## δ-ZnCl2(100), reaction Zn* + 2 Cl* + 2 CH3CN(g) → Zn vacancy + ZnCl2(CH3CN)2(g) at a top Zn atom (originally bonded to 4 Cl), 1.82 nm² cell
ωB97M-V//r²SCAN+rVV10 results
remark: not checked against measurements
overall reaction energy per atom removed: 1.41 eV

## bulk solid phase of ZrF4 in C2/c, etch reaction ZrF4(s) + 3 HCl(g) → ZrFCl3(g) + 3 HF(g)
HSE06-D3(BJ)//r²SCAN+rVV10 results
remark: only r2SCAN+rVV10 has a lab check's verdict
overall reaction energy per atom removed: 2.72 eV

## LaF3(0001), reaction La* + 3 F* + en(g) → La vacancy + LaF3(en)(g) (en = ethylenediamine) at a top La atom (originally bonded to 9 F), 1.33 nm² cell
HSE06-D3(BJ)//r²SCAN+rVV10 results
remark: not checked against measurements
overall reaction energy per atom removed: 4.29 eV

## fluorinated bixbyite In2O3(111), with 3.4 F per nm², reaction In* + 3 F* + 3 C2H6(g) → In vacancy + In(C2H5)3(g) + 3 HF(g) at a top In atom (originally bonded to 3 O and 3 F), 1.78 nm² cell
rev-vdW-DF2//r²SCAN+rVV10 results
remark: r2SCAN+rVV10 missed its lab check on which materials etch
overall reaction energy per atom removed: 8.26 eV

## fluorinated bixbyite Y2O3(111), with 3.1 F per nm², reaction Y* + 3 F* + 3 HCl(g) → Y vacancy + YCl3(g) + 3 HF(g) at a top Y atom (originally bonded to 3 O and 3 F), 1.94 nm² cell
RPBE//r²SCAN+rVV10 results
remark: r2SCAN+rVV10 missed its lab check on which materials etch
overall reaction energy per atom removed: 6.37 eV

## InF3(01-12) slab, reaction In* + 3 F* + HNMe2(g) → In vacancy + InF2(NMe2)(g) + HF(g) at a top In atom (originally bonded to 6 F), periodic surface cell, 1.17 nm² in area
ωB97M-V//r²SCAN+rVV10 results
remark: r2SCAN+rVV10 missed its lab check on which materials etch
overall reaction energy per atom removed: 5.26 eV

## NiF2(110) slab, reaction Ni* + 2 F* + SiCl4(g) → Ni vacancy + NiFCl(g) + SiFCl3(g) at a top Ni atom (originally bonded to 5 F), periodic surface cell, 1.20 nm² in area
rev-vdW-DF2//r²SCAN+rVV10 results
remark: r2SCAN+rVV10 missed its lab check on which materials etch; its electronic state is in doubt
overall reaction energy per atom removed: 3.04 eV

## bulk solid phase of MgCl2 in R-3m, etch reaction MgCl2(s) + HBr(g) → MgClBr(g) + HCl(g)
r²SCAN+rVV10 results
overall reaction energy per atom removed: 2.62 eV

## bulk solid phase of AlF3 in R-3c, etch reaction AlF3(s) + THF(g) → AlF3(THF)(g)
HSE06-D3(BJ)//r²SCAN+rVV10 results
remark: only r2SCAN+rVV10 has a lab check's verdict
overall reaction energy per atom removed: 1.45 eV

## fluorinated α-Al2O3(0001) with 10.2 F/nm², reaction Al* + 3 F* + 2 C2H6(g) → Al vacancy + AlF(C2H5)2(g) + 2 HF(g) at a top Al atom (originally bonded to 3 F and 3 O), surface: rebuilt, cell area: 1.37 nm²
ωB97M-V//r²SCAN+rVV10 results
remark: r2SCAN+rVV10 missed its lab check on which materials etch; the starting site has a lower form; the surface has many rebuilt forms, and lower ones may exist
overall reaction energy per atom removed: 8.46 eV

## bare m-HfO2(-111) surface, reaction Hf* + 4 CH3COOH(g) → Hf vacancy holding 4 H + Hf(CH3COO)4(g) at a top Hf atom (originally bonded to 6 O), periodic surface cell, 1.31 nm² in area
r²SCAN+rVV10 results
remark: this method missed its lab check on which materials etch; the last uptake includes an O atom's return to its site
overall reaction energy per atom removed: -2.25 eV

## bulk solid phase of ScF3 in Pm-3m, etch reaction ScF3(s) + 2 Hacac(g) → ScF(acac)2(g) + 2 HF(g)
RPBE//r²SCAN+rVV10 results
remark: only r2SCAN+rVV10 has a lab check's verdict
overall reaction energy per atom removed: 1.82 eV

## bulk solid phase of MnCl2 in R-3m, etch reaction MnCl2(s) + 2 Hacac(g) → Mn(acac)2(g) + 2 HCl(g)
rev-vdW-DF2//r²SCAN+rVV10 results
remark: only r2SCAN+rVV10 has a lab check's verdict
overall reaction energy per atom removed: 1.85 eV

## YF3(010) slab, reaction Y* + 3 F* + 2 HNMe2(g) → Y vacancy + YF(NMe2)2(g) + 2 HF(g) at a top Y atom (originally bonded to 8 F), periodic surface cell, 1.66 nm² in area
rev-vdW-DF2//r²SCAN+rVV10 results
remark: r2SCAN+rVV10 missed its lab check on which materials etch
overall reaction energy per atom removed: 8.35 eV

## CuCl2(001) slab, reaction Cu* + 2 Cl* + 2 CH3OH(g) → Cu vacancy + Cu(OCH3)2(g) + 2 HCl(g) at a top Cu atom (originally bonded to 4 Cl), periodic surface cell, 1.67 nm² in area
RPBE//r²SCAN+rVV10 results
remark: r2SCAN+rVV10 missed its lab check on which materials etch; a lower magnetic state may exist; its electronic state is in doubt
overall reaction energy per atom removed: 2.59 eV

## fluorinated wurtzite ZnO (10-10) surface with an F coverage of 11.9 nm⁻², reaction Zn* + 2 F* + iPrOH(g) → Zn vacancy + ZnF(OiPr)(g) + HF(g) at a top Zn atom (originally bonded to 4 F and 1 O), periodic surface cell, 1.34 nm² in area
rev-vdW-DF2//r²SCAN+rVV10 results
remark: r2SCAN+rVV10 missed its lab check on which materials etch; the surface is metastable, as it has a lower form
overall reaction energy per atom removed: 2.47 eV

## HfF4 (amorphous), reaction Hf* + 4 F* + 4 HBr(g) → Hf vacancy + HfBr4(g) + 4 HF(g) at a top Hf atom (originally bonded to 6 F), periodic surface cell, 1.39 nm² in area
ωB97M-V//r²SCAN+rVV10 results
remark: r2SCAN+rVV10 missed its lab check on which materials etch; one site of one small amorphous model
overall reaction energy per atom removed: 3.82 eV

## NiCl2(10-14) with one added NiCl2 unit, reaction Ni* + 2 Cl* + CH4(g) → NiCl(CH3)(g) + HCl(g) at the added Ni atom (originally bonded to 4 Cl), 1.44 nm² cell
HSE06-D3(BJ)//r²SCAN+rVV10 results
remark: r2SCAN+rVV10 missed its lab check on which materials etch
overall reaction energy per atom removed: 3.27 eV

## β-Ga2O3 (010), clean surface, reaction Ga* + 3 HCl(g) + CO(g) → Ga vacancy holding 3 H + GaCl3(CO)(g) at a top Ga atom (originally bonded to 3 O), periodic surface cell, 1.37 nm² in area
r²SCAN+rVV10 results
remark: not checked against measurements; the surface is metastable, as it has a lower form
overall reaction energy per atom removed: -4.33 eV

## bulk Co in P63/mmc, etch reaction Co(s) + Hacac(g) → Co(acac)(g) + 0.5 H2(g)
RPBE//r²SCAN+rVV10 results
remark: only r2SCAN+rVV10 has a lab check's verdict
overall reaction energy per atom removed: 2.67 eV

## GaF3(01-12) at its fivefold site, reaction Ga* + 3 F* + 3 HCl(g) → Ga vacancy + GaCl3(g) + 3 HF(g) at a top Ga atom (originally bonded to 5 F), periodic surface cell, 2.01 nm² in area
HSE06-D3(BJ)//r²SCAN+rVV10 results
remark: r2SCAN+rVV10 missed its lab check on which materials etch
overall reaction energy per atom removed: 2.89 eV

## bare rutile-phase SnO2(110) slab, reaction Sn* + 4 Hhfac(g) → Sn vacancy holding 4 H + Sn(hfac)4(g) at a top Sn atom (originally bonded to 5 O), periodic surface cell, 1.29 nm² in area
ωB97M-V//r²SCAN+rVV10 results
remark: r2SCAN+rVV10 missed its lab check on which materials etch; sensitive to the slab's thickness
overall reaction energy per atom removed: -2.00 eV

## bulk solid phase of ZrF4 in C2/c, etch reaction ZrF4(s) + HCl(g) → ZrF3Cl(g) + HF(g)
HSE06-D3(BJ)//r²SCAN+rVV10 results
remark: only r2SCAN+rVV10 has a lab check's verdict
overall reaction energy per atom removed: 2.43 eV

## chlorinated monoclinic HfO2(-111), with 9.2 Cl per nm², reaction Hf* + 4 Cl* + CH4(g) → Hf vacancy + HfCl3(CH3)(g) + HCl(g) at a top Hf atom (originally bonded to 4 O and 3 Cl), 1.31 nm² cell
rev-vdW-DF2//r²SCAN+rVV10 results
remark: r2SCAN+rVV10 missed its lab check on which materials etch; includes the strain of a crowded layer; may include a rearrangement of the surface
overall reaction energy per atom removed: 2.81 eV

## SnF4(001) slab, reaction Sn* + 4 F* + Ga(NMe2)3(g) → Sn vacancy + SnF3(NMe2)(g) + GaF(NMe2)2(g) at a top Sn atom (originally bonded to 6 F), periodic surface cell, 1.65 nm² in area
RPBE//r²SCAN+rVV10 results
remark: r2SCAN+rVV10 missed its lab check on which materials etch
overall reaction energy per atom removed: 0.95 eV

## bulk CuCl in F-43m, etch reaction CuCl(s) + CH3COOH(g) → Cu(CH3COO)(g) + HCl(g)
r²SCAN+rVV10 results
overall reaction energy per atom removed: 3.40 eV

## ZnF2(110), reaction Zn* + 2 F* + 2 HNMe2(g) → Zn vacancy + Zn(NMe2)2(g) + 2 HF(g) at a top Zn atom (originally bonded to 5 F), 1.65 nm² cell
HSE06-D3(BJ)//r²SCAN+rVV10 results
remark: r2SCAN+rVV10 missed its lab check on which materials etch
overall reaction energy per atom removed: 4.77 eV

## bulk CaF2 in Fm-3m, etch reaction CaF2(s) + Hhfac(g) → CaF(hfac)(g) + HF(g)
rev-vdW-DF2//r²SCAN+rVV10 results
remark: only r2SCAN+rVV10 has a lab check's verdict
overall reaction energy per atom removed: 3.38 eV

## HfOF2 (amorphous), reaction Hf* + 4 F* + 2 Al(CH3)3(g) → Hf vacancy + HfF2(CH3)2(g) + 2 AlF(CH3)2(g) at a top Hf atom (originally bonded to 6 F), periodic surface cell, 1.39 nm² in area
rev-vdW-DF2//r²SCAN+rVV10 results
remark: r2SCAN+rVV10 missed its lab check on which materials etch; one site of one small amorphous model
overall reaction energy per atom removed: 2.62 eV

## LiF(100) slab, reaction Li* + F* + H(Me2amd)(g) → Li vacancy + Li(Me2amd)(g) + HF(g) (Me2amd = N,N'-dimethylacetamidinate) at a top Li atom (originally bonded to 5 F), periodic surface cell, 1.18 nm² in area
ωB97M-V//r²SCAN+rVV10 results
remark: r2SCAN+rVV10 missed its lab check on which materials etch
overall reaction energy per atom removed: 4.53 eV